Calculated properties

At the rev-vdW-DF2 level, the band of the rock of GeH3 bonded to Si (mixed with the motion of the slab's own bonds; 2 modes per cell) at the reacting site after the step GeH4(g) → GeH3* + H* (at the two atoms of one dimer (bare Si and bare Si)) on clean Si(001)-2×1 (2.4 nm² cell) (remark: the product may have lower forms) shows an intensity-weighted average harmonic wavenumber of 458 cm⁻¹.
According to PBEsol, the band of the bend of NH bonded to two Si (one mode per cell) at the reacting site after the step N-MoF5* + N2H4 → N-MoF4(NHNH2)* + HF (earlier: MoF6 binds at N-H and loses F as HF; one surface proton had also moved) on β-Si3N4(0001) with NH2 and NH coverages of 6.0 and 6.0 nm⁻² (supercell cross-section 1.5 nm²) (remark: such values missed their lab check in r2SCAN+rVV10; the product may have lower forms) has a band position (harmonic approximation) of 1127 cm⁻¹.
According to rev-vdW-DF2, the band of the bend of OH bonded to Si (mixed with the motion of the slab's own bonds; the higher in wavenumber of 2 such; one mode per cell) at the reacting site before the step O-H* + SiH3(NiPr2) → O-SiH3* + HNiPr2 on hydroxylated α-cristobalite SiO2(101) (single silanols, 4.9 OH/nm²) (supercell cross-section 1.6 nm²) (remark: such values missed their lab check in r2SCAN+rVV10) has a band position (harmonic approximation) of 975 cm⁻¹.
At the PBEsol at r2SCAN's lattice level, a pair made of hydrogen at an interstitial site and a missing oxygen atom in hafnon (hafnium silicate) (charge -3, C1 symmetry, local vibrational mode: the highest of 2, mainly a stretch of Hf-H) shows a harmonic wavenumber ν̃ of 1626 cm⁻¹.